Simulation summary

A surface Pt atom (bonded to H and 9 Pt, and to Si of the adsorbate; 0.2 Å above the adsorbate-free surface's top heavy atom; one of 6 alike) beside reacted trisilylamine (split into H3NSi3 (on Pt) and 6 × H (on Pt)) on adsorbate-free Pt (111) facet (coverage 0.94 per nm²) was studied in r2SCAN on r2SCAN+rVV10 geometries (remark: other products may be lower), where its Bader charge of Pt (ground state) equals -0.47 e and its Bader charge of Pt (with the core hole, counting its charge) equals -0.34 e.